According to ωB97X-D3(BJ), gaseous C2HF5 (name: pentafluoroethane) has a shortest carbon–fluorine bond length of 1.338 angstrom, a largest bond distance r(C–F) of 1.349 angstrom, a bond length between C and H of 1.094 angstrom and a C–C distance of 1.539 angstrom.
At the ωB97X-D3(BJ) level, gaseous n-C3F7OCF=CF2⁺ (doublet, cation of: perfluoro(propyl vinyl ether)) shows a shortest carbon–fluorine bond length of 1.275 angstrom, a largest bond distance r(C–F) of 1.353 angstrom, a length of the shortest C-C bond of 1.422 angstrom, a longest C–C bond of 1.566 angstrom, a shortest carbon–oxygen bond length of 1.281 angstrom and a largest bond distance r(C–O) of 1.493 angstrom.
According to ωB97X-D3(BJ), gaseous CF3CH2CHF2 (name: 1,1,1,3,3-pentafluoropropane) has a shortest carbon–fluorine bond length of 1.340 angstrom, a largest bond distance r(C–F) of 1.360 angstrom, a bond length between C and H of 1.091 angstrom and a C–C bond distance of 1.516 angstrom.
According to ωB97X-D3(BJ), gaseous CF3CHFCF3⁺ (doublet, cation of: 1,1,1,2,3,3,3-heptafluoropropane) has a shortest carbon–fluorine bond length of 1.277 angstrom, a largest bond distance r(C–F) of 1.325 angstrom, a length of the shortest C-C bond of 1.551 angstrom, a longest C–C bond of 2.090 angstrom and a bond length between C and H of 1.096 angstrom.